Computed values

trigonal SrRuTeO₆ (space group P312), under an applied pressure of 5 GPa by optB88-vdW → calculated bandgap energy 0.00 eV
orthorhombic CSe (space group Pnma), under an applied pressure of 1 GPa by HSE06+D3 → calculated bandgap energy 3.59 eV